| Compound | Space group | Method | Result |
|---|---|---|---|
| ScPt4Al3 | R-3m, No. 166 | r2SCAN | atomic volume 15.7 Å3/atom |
| KGe3AsP2 | Pmc21, No. 26 | r2SCAN+rVV10 shifted to the HSE06 gap | calculated blueshift of the absorption onset from the bandgap 0.42 eV; direct absorption edge (α = 10 μm⁻¹) 2.68 eV; 589 nm absorption coefficient due to k-conserving transitions 1.6 per μm; ideal PCE at 0.5 μm absorber thickness (direct transitions only) 16.6 % |